Calculated properties

As1 Ga3 P2 in P3m1, #156, ε_biax = -1.5% in the (0001) plane by PBEsol -> atomic volume 20 Å³ per atom
Nb2 Ta1 W5 in I4/mmm, #139 by HSE06 -> atomic volume 16 Å³ per atom
BeAg2SnTe4 in I-42m by r2SCAN -> atomic volume 30 Å³ per atom
O1 V2 in P-3m1, #164 by MS-B86bl -> atomic volume 11 Å³ per atom
Hf1 N3 V2 in P-6m2, #187 by PBEsol -> atomic volume 9 Å³ per atom
Ir2 Mn1 in Cmmm, #65, +3.6% axial strain in the [010] direction by BEEF-vdW -> atomic volume 14 Å³ per atom
As1 Ba1 Ni2 Sb1 in I4mm, #107 by HSE06 -> atomic volume 22 Å³ per atom
Mg2HgZn2Se5 in R3m by r2SCAN -> atomic volume 25 Å³ per atom